{"compound": "initially clean Cu(110) after adsorption of 16.7 F atoms per nm²", "system": "reaction F(g) → F(surface), 0.72 nm² cell", "method": "r2SCAN+rVV10", "remark": "this method missed its lab check; a rebuilt layer, which a real surface needn't reach", "mean reaction energy (from zero up to this coverage) [eV]": -3.89}
{"compound": "amorphous HfO₂ surface with an initial OH density of 6.7 nm⁻², after uptake of 1.7 HF nm⁻²", "system": "reaction HF(g) → HF(surface, split or whole), 1.20 nm² cell", "method": "HSE06//r2SCAN+rVV10", "remark": "not checked against measurements; a rebuilt layer, which a real surface needn't reach; one patch of a glass that a learned potential made", "mean reaction energy (from zero up to this coverage) [eV]": -1.43, "mean reaction energy (from 0.8 per nm² up to this coverage) [eV]": -1.45}
{"compound": "Si(111)(2×2) + 15.6 H/nm², adsorbed on the bare adatom–rest-atom surface", "system": "reaction H(g) → H(surface), 1.53 nm² cell", "method": "rev-vdW-DF2//r2SCAN+rVV10", "remark": "r2SCAN+rVV10 missed its lab check on metals; a rebuilt layer, which a real surface needn't reach", "mean reaction energy (from zero up to this coverage) [eV]": -2.87}
{"compound": "initially clean Al(110) after adsorption of 8.9 N atoms per nm²", "system": "reaction 1/2 N2(g) → N(surface), 0.90 nm² cell", "method": "RPBE//r2SCAN+rVV10", "remark": "r2SCAN+rVV10 missed its lab check; a rebuilt layer, which a real surface needn't reach", "mean reaction energy (from zero up to this coverage) [eV]": -1.37, "mean reaction energy (from 6.7 per nm² up to this coverage) [eV]": -1.96}